We ran ωB97M-V//r²SCAN+rVV10 on the reaction ZrBr2* + F* + HBr(g) → ZrBr3* + HF(g) at a top Zr atom (originally bonded to 6 F) on β-ZrF4(100) (1.54 nm² cell) (remark: not checked against measurements; a state may be metastable) and found that its ΔE of ligand uptake is 0.64 eV. When the reaction Al* + F* + H(Me2amd)(g) → Al(Me2amd)* + HF(g) (Me2amd = N,N'-dimethylacetamidinate) at the added Al atom (originally bonded to 5 F) on α-AlF3(01-12) with one added AlF3 unit (1.92 nm² cell) is calculated with r²SCAN+rVV10 (remark: not checked against measurements; a state may be metastable), the ΔE of ligand uptake is 0.02 eV. We ran r²SCAN+rVV10 on the reaction Al* + F* + SiCl4(g) → AlCl* + SiFCl3(g) at a top Al atom (originally bonded to 3 O and 3 F) on fluorinated α-Al2O3(0001), θ(F) = 15.3 nm⁻² (1.37 nm² surface cell) (remark: not checked against measurements) and found that its ΔE of ligand uptake is 0.61 eV. We ran rev-vdW-DF2//r²SCAN+rVV10 on the reaction Zr(NMe2)2* + F* + Ga(NMe2)3(g) → Zr(NMe2)3* + GaF(NMe2)2(g) at a top Zr atom (originally bonded to already come out onto the surface, 6.4 Å from its site, and has 6 F) on fluorinated (-111) facet of m-ZrO2 carrying 18.0 F per square nanometre (rebuilt surface, 1.33 nm² simulation cell) (remark: not checked against measurements; includes a rearrangement of the surface; the surface has many rebuilt forms, and lower ones may exist; the surface is metastable, as it has a lower form) and found that its ΔE of ligand uptake is 0.67 eV. When the reaction Hf* + F* + SiI4(g) → HfI* + SiFI3(g) at a top Hf atom (originally bonded to already come out onto the surface, 6.3 Å from its site, and has 6 F) on fluorinated (-111) facet of m-HfO2 carrying 18.3 F per square nanometre (rebuilt surface, 1.31 nm² simulation cell) is calculated with HSE06-D3(BJ)//r²SCAN+rVV10 (remark: not checked against measurements; the surface has many rebuilt forms, and lower ones may exist; the surface is metastable, as it has a lower form), the ΔE of ligand uptake is -0.14 eV. When the reaction Hf* + F* + SiH4(g) → HfH* + SiH3F(g) at a top Hf atom (originally bonded to 6 F) on HfF4(100) surface (1.52 nm² surface cell) is calculated with RPBE//r²SCAN+rVV10 (remark: not checked against measurements), the ΔE of ligand uptake is 0.97 eV. When the reaction Ga* + F* + SiCl4(g) → GaCl* + SiFCl3(g) at a top Ga atom (originally bonded to 6 F) on GaF3 (01-12) facet at its site of sixfold coordination (2.01 nm² surface cell) is calculated with r²SCAN+rVV10 (remark: not checked against measurements), the ΔE of ligand uptake is -0.75 eV.